First-principles data

formula  symmetry  system  theory  remark  result  expt.
Y₃Co  Pnma  (100) facet, thickness t = 10.3 Å  MS1  -  density of states within about 0.2 eV of the Fermi level 0.998 states/eV per atom  -
Ru₅Rh₇  P2/m  neutral Ru vacancy defect (next to 6 Rh and 6 Ru), periodic cell with 24 atoms  r2SCAN  -  density of states within about 0.4 eV of the Fermi level 1.125 states/eV per atom  -
Cd₃Zn₄Te₇  R3m  Cu-on-Cd substitution (site 2 of 3), 1-in-9 replacement  PBEsol  doubtful  calculated widest gap near the Fermi level 0.522 eV  -
inverse perovskite Sr₃GeO  Pnma  (100) facet, thickness t = 14.2 Å  r2SCAN  -  ionization potential 1.86 eV  -
TiCoGeSi  Pmn2₁  -  PBEsol  -  volume 13.3 Å³ per atom  -
TaRhNiCu  I-4m2  -  HSE06  doubtful: it includes the strain energy of another functional's geometry  formation energy -0.40 eV per atom  -
Ni₃In₂Se₂ shandite  -  Fe-on-Ni substitution, 1-in-12 replacement  r2SCAN  -  lattice constant a 5.449 Å; lattice constant c 14.20 Å; mean distance from the doped site to its 2 nearest neighbours 2.329 Å; change in volume per atom 1.071 %  -
Sc₅GeTe₄  I4/m  -  r2SCAN  -  lattice constant a 9.248 Å; lattice constant c 5.787 Å; density 5.420 g/cm³; mean distance to the nearest neighbour 2.774 Å; shortest distance between two atoms 2.640 Å  -
Co₅Ni  Pm  -  OFR2  -  density of states within about 0.4 eV of the Fermi level 0.897 states/eV per atom; spin polarisation near the Fermi level -64.54 %; largest spin moment on one atom 1.710 μB  -
β-indium(III) sulfide  -  Sb-on-S substitution (site 1 of 3), 1-in-24 replacement  AM05  doubtful  net spin moment of the cell 0.001 μB; largest spin moment on one atom 0.000 μB  -
ordered Ta₀.₂Nb₀.₈N  Cm  O-on-N substitution (site 4 of 5), O doping level: 6.67%  optB88-vdW  -  density of states within about 0.4 eV of the Fermi level 0.108 states/eV per atom  -
Ti3Nb3GeSi2  P-62m  (10-10) surface, 5.9 Å film  rev-vdW-DF2  doubtful: it includes the strain energy of another functional's geometry  surface energy 2.79 J/m²  -
Mn₂Fe₅Co  P-6m2  (11-20) facet, thickness t = 4.9 Å  r2SCAN  doubtful  surface energy 1.78 J/m²  -
Rb₂NaAsF₆  Fm-3m  neutral Na on the Rb site, 40-atom simulation cell, with respect to the elemental phases  r2SCAN  doubtful: it includes the strain energy of another functional's geometry  formation energy 0.55 eV  -
NiSn2  Pnma  (010) surface, 6.0 Å film  PBEsol  -  work function 4.26 eV  -
calcium pyrotantalate (Ca₂Ta₂O₇)  Fd-3m  Pt-on-Ca substitution, 1-in-8 replacement  HSE12s  -  calculated gap between filled and empty levels 2.304 eV; net spin moment of the cell 2 μB; largest spin moment on one atom 1.498 μB  -
Sb₃Te₂S  P-3m1  neutral Te vacancy defect (site 1 of 2), 48-atom simulation cell, with respect to the elemental phases  SCAN+rVV10  doubtful: it includes the strain energy of another functional's geometry  formation energy 1.64 eV  -
U₂BiN₂  I4/mmm  -  HISS  -  largest spin moment on one atom 1.525 μB  -
Pb₆STe₅  P-1  -  HSE06  -  calculated widest gap near the Fermi level 1.128 eV; calculated gap between filled and empty levels 1.128 eV  -
Ca₄FePtO₈  Cmmm  -  r2SCAN  -  density 5.150 g/cm³; mean distance to the nearest neighbour 2.013 Å; lattice constant a 5.425 Å; lattice constant b 11.80 Å; lattice constant c 5.430 Å; mean distance from Ca to its 9 nearest neighbours 2.599 Å  -
ordered PtS₀.₅Se₁.₅  Cm  ultrathin sheet, number of layers: 1  HSEsol  doubtful: this k-mesh is coarse for a metal  ionization potential 6.40 eV  -
B19 TiPt  -  -  mBEEF  -  calculated band gap 0.00 eV  -
Rh₃Bi₂S₂  I2₁3  P-on-S substitution, 1-in-8 replacement  PBEsol  -  substitution energy 0.37 eV  -
zinc(II) selenide (ZnSe)  Pmmn  -  r2SCAN  -  lattice constant a 4.008 Å; lattice constant b 12.39 Å; lattice constant c 5.934 Å; density 4.882 g/cm³; mean distance to the nearest neighbour 2.436 Å; shortest distance between two atoms 2.426 Å  ZnSe (F-43m): density = 5.26 g/cm³ (theoretical density)